Q: What does DFT-r2SCAN give for a Ga atom (bonded to 4 O; 3.74 Å from the defect) at an O vacancy (charge 0; the missing O was bonded to 1 Ga and 3 Zn; nearest metals Ga at 1.5 Å, Zn at 1.5 Å, Zn at 2.6 Å, Zn at 2.7 Å and Ga at 3.6 Å) in amorphous InGaZnO4 (remark: such values missed their lab check; a learned potential made the glass)?
A: The ⁷¹Ga quadrupolar coupling constant C_Q is 15.2 MHz and the asymmetry η_Q of the quadrupole coupling tensor is 0.87.